DFT results

crystal  space group  case  theory  result
NiPdZn10  Imm2  +1.5% uniaxial strain along [010]  PBEsol  density of states within about 0.4 eV of the Fermi energy 0.285 states/eV per atom; E_strained − E_unstrained 1.394 meV/atom; uniaxial tensile stress (negative in compression) 2.150 GPa
TaWSSe3  P-3m1  P = 2 GPa  HSE06+D3(BJ)  mean atomic volume 18.6 Å³ per atom
Ge2SSe3  -  free-standing 2D crystal  LDA  density of states within about 0.2 eV of the Fermi energy 0.279 states/eV per atom
CaZr2Pt3  P4/mmm  -  r2SCAN  density of states within about 0.2 eV of the Fermi energy 0.647 states/eV per atom
W2MoCo3  Pmm2  +1.2% biaxial strain parallel to (010)  HISS  E_strained − E_unstrained 4.003 meV/atom; average of the two in-plane principal stresses (tension taken as positive) 3.665 GPa
Ca2Ag2PbSn3  Cm  P = 0.5 GPa  PBEsol  density of states within about 0.2 eV of the Fermi energy 0.345 states/eV per atom; Voigt–Reuss–Hill shear modulus 18.36 GPa; Young's modulus (Voigt–Reuss–Hill average) 49.72 GPa; Poisson's ratio from the Hill-averaged bulk and shear moduli 0.354; polycrystalline P-wave velocity 3.347 km/s; polycrystalline transverse sound velocity 1.590 km/s
OsRhPtNi  Pmmm  -  LDA  density of states within about 0.2 eV of the Fermi energy 1.444 states/eV per atom; mean Fermi speed 3.149 10⁵ m/s
AgPS  Pnma  P = 0.5 GPa  r2SCAN  mean atomic volume 20.5 Å³ per atom